First-principles data

* monoclinic hafnium(IV) oxide [P2_1/c, monoclinic], Ta_Hf: DD-RSH-CAM nearest-neighbour Ta–O distance, charge state +1 1.93 Å, distance of the Ta atom from the lattice site, charge +1 0.03 Å, nearest-neighbour Ta–O distance, charge state 0 2.01 Å, distance of the Ta atom from the lattice site, charge 0 0.03 Å, nearest-neighbour Ta–O distance, charge state -1 2.09 Å, distance of the Ta atom from the lattice site, charge -1 0.06 Å